{"formula": "Zr5Ga2Si", "sg": "Cmcm, #63", "xc": "PET-MAD, Reuss's bound at 300 K (on a structure that the potential relaxed and DFT didn't)", "KR (300 K, MLIP) [GPa]": 105}